Calculated properties

Ba2 F8 Fe1 Ni1 [Cm]; PET-OMat-S (machine-learned potential); bulk modulus 57 GPa
La5YO9 [Cm], P substituting for O (site 1 of 9), 1 in 18; PBE; net spin magnetization integrated over the cell 1 Bohr magnetons; largest single-site spin moment (m_max) 0.715 Bohr magnetons
Na1 Sb1 [P2₁/c], neutral V_Sb (site 2 of 2), supercell of 32 atoms, under antimony-rich conditions; r²SCAN+D4 (remark: doubtful: it includes the strain energy of another functional's geometry); energy of formation 1.26 eV
Ce1 O2 S2 Zr1 [R3m]; SevenNet-l3i5+D3(BJ) (machine-learned potential) (remark: without LO-TO splitting); top zone-centre optical mode 509 1/cm
FeNiB2 [Pmn21], (100) surface, 4.6 Å film; MACE-MPA-0 (machine-learned potential); specific surface energy 2.45 J/m^2
ordered AlSe₀.₅S₀.₅ [P6₃mc], 2D sheet, 1 ML; PBE+D3(BJ); cleaving energy 0.28 J/m^2
rhombohedral Bi₂Se₃, 2D sheet, 2 layers thick; PBE0@PBE; ionization potential (IP) 6.24 eV
Ge5 S1 Se1 Te3(0 1 0) [Cm], 8.2 Å thick layer; HSE06; electron affinity (EA) 3.90 eV
CoAuSi2 [Pmn21], (010) surface, 16.4 Å film; PBEsol; calculated bandgap 0.00 eV
Bi1 I1 O2 Sr1(1 0 0) [Cmcm], 11.7 Å thick layer; r2SCAN; avg. NN distance rNN 2.449 Å; slab thickness between the outermost nuclei 11.97 Å; closest atom–atom distance 2.066 Å
Nb2 O3 Se1 [P3m1], (0001) biaxial strain ε∥ = -3%, ordered-cell indexing; LDA (VWN) (remark: doubtful); N(E) within ~0.4 eV of EF 0.774 states/eV per atom
As2 Li1 Sn2(112̄0) [R3̄m], 8.0 Å thick layer; r2SCAN; calculated bandgap 0.00 eV